Calculated properties

With PBEsol+D3(BJ), we obtain for monoclinic ordered Cs0.2K0.8F (C2/m) an average volume per atom of 19.0 Å³/atom. Calculations on cubic Cu4 Hf1 Pd1 (F-43m) with MACE-MPA-0 (machine-learned potential) yield a compression modulus of 157 GPa.